Relaxed structures from a DFT study of SiH3SiH2 adsorbed on Ru/Si-terminated CsCl-type RuSi(110) precovered with 2.1 tmm per nm²

They can include metastable forms and reference structures, such as a clean host or a free molecule. Learned potentials proposed many of the starting structures, and made any amorphous part.

A slab (C8H17Ru32Si34), relaxed in rev-vdW-DF2 with the first 32 atoms held:
91
Lattice="10.1525 0 0 -3.3842 9.5719 0 0 0 22.5" pbc="T T F"
Ru 0.846 1.196 6
Si 3.384 1.196 6
Ru 5.922 1.196 6
Si 8.46 1.196 6
Si 0 3.59 6
Ru 2.538 3.59 6
Si 5.076 3.59 6
Ru 7.614 3.59 6
Ru -0.846 5.982 6
Si 1.692 5.982 6
Ru 4.23 5.982 6
Si 6.768 5.982 6
Si -1.692 8.375 6
Ru 0.846 8.375 6
Si 3.384 8.375 6
Ru 5.922 8.375 6
Si 0 0 8.072
Ru 2.538 0 8.072
Si 5.076 0 8.072
Ru 7.614 0 8.072
Ru -0.846 2.393 8.072
Si 1.692 2.393 8.072
Ru 4.23 2.393 8.072
Si 6.768 2.393 8.072
Si -1.692 4.786 8.072
Ru 0.846 4.786 8.072
Si 3.384 4.786 8.072
Ru 5.922 4.786 8.072
Ru -2.538 7.179 8.072
Si 0 7.179 8.072
Ru 2.538 7.179 8.072
Si 5.076 7.179 8.072
Ru 0.822 1.209 10.001
Ru 2.575 3.614 10.02
Ru -0.885 6.016 10.099
Ru 4.223 5.986 10.097
Ru 5.946 8.326 10.074
Si 8.532 1.15 10.227
Si 3.326 1.231 10.173
Ru 5.953 1.204 10.215
Si 0.05 3.543 10.173
Si 5.073 3.576 10.164
Ru 7.607 3.567 10.181
Si 1.678 5.962 10.155
Si 6.775 5.976 10.159
Si -1.717 8.422 10.177
Ru 0.888 8.394 10.165
Si 3.396 8.374 10.229
Ru 2.402 0.087 12.094
Si -1.641 4.71 12.132
Ru 0.838 4.737 12.08
Si 0.015 7.137 12.14
Si 5.103 7.181 12.108
Ru -0.739 2.343 12.219
Ru 4.037 2.531 12.178
Si 3.297 4.839 12.177
Ru 2.542 7.106 12.235
Ru 4.349 9.428 12.233
Si 4.908 0.146 12.31
Si 7.033 2.146 12.314
Ru 5.83 4.931 12.256
Ru -2.46 7.145 12.299
Si 1.72 2.425 12.87
Si 6.787 9.509 12.947
H 4.19 2.429 13.893
Si 5.709 3.2 13.851
H -2.291 7.235 13.988
Si 6.75 5.886 14.248
C 1.432 9.23 14.194
C 2.616 8.322 14.308
H 0.48 8.727 14.43
C 3.906 9.015 14.351
C 2.501 6.931 14.498
C 9.254 2.498 14.584
H 4.919 0.542 14.844
H 8.287 2.048 14.813
C 1.569 2.379 14.841
H -0.843 3.568 14.796
H 1.534 6.511 14.784
H 4.68 8.379 14.791
C 0.224 0.275 14.895
H 7.221 0.403 14.883
C 0.257 1.74 14.879
H 3.376 6.378 14.85
H 7.72 5.156 15.132
H 1.575 3.427 15.176
H 5.865 6.596 15.233
H 2.373 1.798 15.307
H 5.892 3.058 15.331
H -2.232 9.396 15.267
H 6.124 9.436 15.424

A slab (C8H17Ru32Si34), relaxed in rev-vdW-DF2 with the first 32 atoms held:
91
Lattice="10.1525 0 0 -3.3842 9.5719 0 0 0 22.5" pbc="T T F"
Ru 0.846 1.196 6
Si 3.384 1.196 6
Ru 5.922 1.196 6
Si 8.46 1.196 6
Si 0 3.59 6
Ru 2.538 3.59 6
Si 5.076 3.59 6
Ru 7.614 3.59 6
Ru -0.846 5.982 6
Si 1.692 5.982 6
Ru 4.23 5.982 6
Si 6.768 5.982 6
Si -1.692 8.375 6
Ru 0.846 8.375 6
Si 3.384 8.375 6
Ru 5.922 8.375 6
Si 0 0 8.072
Ru 2.538 0 8.072
Si 5.076 0 8.072
Ru 7.614 0 8.072
Ru -0.846 2.393 8.072
Si 1.692 2.393 8.072
Ru 4.23 2.393 8.072
Si 6.768 2.393 8.072
Si -1.692 4.786 8.072
Ru 0.846 4.786 8.072
Si 3.384 4.786 8.072
Ru 5.922 4.786 8.072
Ru -2.538 7.179 8.072
Si 0 7.179 8.072
Ru 2.538 7.179 8.072
Si 5.076 7.179 8.072
Ru 0.892 1.192 10.085
Ru 5.902 1.183 10.067
Ru 2.525 3.598 10.149
Ru 7.595 3.632 10.085
Ru -0.834 5.973 10.149
Ru 4.203 5.989 10.134
Ru 0.861 8.352 10.133
Si 3.393 8.389 10.129
Ru 5.917 8.352 10.067
Si 3.395 1.212 10.212
Si 8.473 1.215 10.167
Si -0.025 3.554 10.162
Si 5.129 3.584 10.24
Si 1.682 5.968 10.155
Si 6.779 5.998 10.212
Si -1.715 8.423 10.24
Ru 9.285 2.364 12.11
Si 3.395 4.793 12.125
Si 0.002 7.192 12.125
Ru 2.596 0.018 12.238
Si 5.067 0.095 12.162
Si 1.69 2.353 12.219
Ru 4.306 2.443 12.237
Ru 5.918 4.848 12.239
Si 8.423 4.77 12.219
Si 5.17 7.203 12.162
Ru -2.515 7.266 12.237
Ru 4.176 9.494 12.151
Ru 0.83 4.762 12.292
Ru 2.51 7.143 12.322
Si 9.973 0.034 12.806
Si 6.859 2.233 12.807
H 0.711 4.595 13.984
Si 3.42 8.428 14.184
Si 1.726 6.031 14.282
C 4.351 2.759 14.45
C -2.234 7.415 14.45
C 5.716 4.873 14.528
C -0.696 9.406 14.527
C 5.602 3.47 14.602
C -1.98 8.831 14.601
C 0.209 0.131 14.695
C 6.822 2.634 14.695
H 4.826 5.467 14.747
H 0.161 8.765 14.746
H 3.462 3.323 14.752
H -1.406 6.764 14.753
H 2.762 0.851 14.908
H 4.389 1.761 14.892
H 6.65 5.282 14.908
H 6.965 7.118 14.892
H 0.428 1.156 15.021
H 7.716 3.182 15.02
H 4.387 7.77 15.139
H 2.477 9.121 15.137
H 2.647 5.306 15.216
H 0.734 6.657 15.217
H 6.676 1.721 15.287
H 6.165 9.26 15.285

A slab (C8H12Ru32Si32), relaxed in rev-vdW-DF2 with the first 32 atoms held:
84
Lattice="10.1525 0 0 -3.3842 9.5719 0 0 0 22.5" pbc="T T F"
Ru 0.846 1.196 6
Si 3.384 1.196 6
Ru 5.922 1.196 6
Si 8.46 1.196 6
Si 0 3.59 6
Ru 2.538 3.59 6
Si 5.076 3.59 6
Ru 7.614 3.59 6
Ru -0.846 5.982 6
Si 1.692 5.982 6
Ru 4.23 5.982 6
Si 6.768 5.982 6
Si -1.692 8.375 6
Ru 0.846 8.375 6
Si 3.384 8.375 6
Ru 5.922 8.375 6
Si 0 0 8.072
Ru 2.538 0 8.072
Si 5.076 0 8.072
Ru 7.614 0 8.072
Ru -0.846 2.393 8.072
Si 1.692 2.393 8.072
Ru 4.23 2.393 8.072
Si 6.768 2.393 8.072
Si -1.692 4.786 8.072
Ru 0.846 4.786 8.072
Si 3.384 4.786 8.072
Ru 5.922 4.786 8.072
Ru -2.538 7.179 8.072
Si 0 7.179 8.072
Ru 2.538 7.179 8.072
Si 5.076 7.179 8.072
Ru 0.88 1.185 10.082
Ru 5.888 1.207 10.081
Ru 2.568 3.574 10.099
Ru 7.593 3.618 10.083
Ru -0.871 6.005 10.099
Ru 4.255 5.959 10.099
Ru 5.944 8.347 10.082
Ru 0.816 8.391 10.099
Si 3.384 1.196 10.213
Si 8.461 1.197 10.165
Si 0.002 3.593 10.162
Si 5.092 3.578 10.231
Si 1.692 5.982 10.174
Si 6.768 5.983 10.213
Si -1.708 8.386 10.231
Si 3.382 8.372 10.161
Ru -0.832 2.412 12.081
Ru 0.846 4.786 12.117
Ru 2.538 7.179 12.117
Ru 4.216 9.553 12.081
Si 5.075 0.003 12.23
Si 1.695 2.39 12.23
Ru 4.232 2.404 12.215
Si 3.343 4.814 12.199
Ru 5.909 4.781 12.215
Si 8.456 4.788 12.232
Ru -2.527 7.185 12.215
Si 0.041 7.15 12.199
Si 5.08 7.179 12.232
Ru -0.846 9.559 12.215
Si 10.07 0.059 12.542
Si 6.853 2.336 12.542
C 10.088 0.052 14.516
C 6.841 2.352 14.515
C 4.351 2.553 14.468
C 5.627 3.195 14.541
C 5.783 4.615 14.466
C -2.41 7.353 14.466
C -2.242 8.771 14.541
C -0.962 9.403 14.469
H 3.494 3.157 14.782
H 4.912 5.203 14.775
H -1.545 6.756 14.777
H -0.109 8.79 14.78
H 2.447 0.851 14.854
H 0.085 1.06 14.92
H 6.702 1.345 14.925
H 4.336 1.531 14.85
H 7.736 2.84 14.918
H 6.732 4.984 14.859
H 6.79 6.992 14.855
H 5.805 9.146 14.923
